Simulation summary

## nonpolar o-phase (Pbcn) Hf0.5Zr0.5O2 (001) film with 6 layers of metal ions and vacuum on both sides, indices defined for lattice constants 5.0, 5.7, 5.2 Å, hafnium and zirconium occupying alternate planes, double-sided adsorption with 2 H2O per side in a 28 Å² cell
r²SCAN+rVV10 results
remark: not checked against measurements
spacing between cation layers 1 and 2 (counted from the surface, mean of both faces): 2.609 Å
spacing between cation layers 2 and 3 (counted from the surface, mean of both faces): 2.602 Å
spacing between cation layers 3 and 4 (counted from the surface, mean of both faces): 2.606 Å